Calculated properties

Experiment gives Pd2Sn (Pnma) a band gap of 0 eV (C37, a metal, no gap). orthorhombic Pd2Sn was studied in r²SCAN, where its calculated Eg equals 0.0 eV.
RbScO2 (P63/mmc) was studied in HSE06, where its calculated direct band gap equals 5.59 eV.
Hg4TaCl6 (C2/m) was studied in r2SCAN+rVV10, where its theoretical density equals 6.88 g/cm3, its energy above the convex hull of competing phases equals -17 meV/atom, its cohesive energy Ec equals 2.80 eV/atom and its N(EF) equals 0.07 per eV per atom.
ThAs2 (thorium diarsenide) (P4/nmm) was studied in r2SCAN+rVV10, where its theoretical density equals 8.83 g/cm3, its energy above the convex hull of competing phases equals 13 meV/atom, its cohesive energy Ec equals 5.41 eV/atom and its N(EF) equals 0.30 per eV per atom.